Computed values

## 3-layer stack of α-In2Se3-type Ga2Se3 (fourfold side up) in AcBbA BaCcB CbAaC stacking, site order: bottom to top, uppercase = anion
LDA results
remark: not checked against measurements; rough, as the gap is nearly or fully closed
average electrostatic potential at the atoms of layer 2 relative to those of layer 1 (layers numbered from the bottom): 473.3 mV
average electrostatic potential at the atoms of layer 3 relative to those of layer 2 (layers numbered from the bottom): 554.0 mV